Calculated properties

Formula & measured & Method & Remark & Result \\
\hline
cubic Si(110)/cubic AlP(110) heterostructure & - & r2SCAN+rVV10 with HSE06 band edges & this method missed its lab check & barrier height for electrons going from AlP to Si -0.02 eV \\
hexagonal GaN(11$\bar{2}$0)/cubic C(100) heterostructure & C on GaN: Schottky barrier for electrons = 0.73 eV (transferred CVD graphene contact, zero bias, thermionic emission J-V-T) & HSE06 & this method missed its lab check & barrier height for electrons going from C to GaN -3.64 eV \\
cubic CdS(110)/cubic InP(110) heterostructure & the interface of InP with CdS: conduction band offset = 0.3 eV (CdS's edge is the higher, (110) face, crystalline CdS on InP(110), photoemission) & r2SCAN+rVV10 with dielectric-dependent hybrid r2SCAN band edges & this method missed its lab check & barrier height for electrons going from InP to CdS -0.04 eV \\
cubic ZnS(110)/cubic AlP(110) heterostructure & - & r2SCAN+rVV10 with dielectric-dependent hybrid r2SCAN band edges & this method missed its lab check & barrier height for electrons going from AlP to ZnS 0.59 eV \\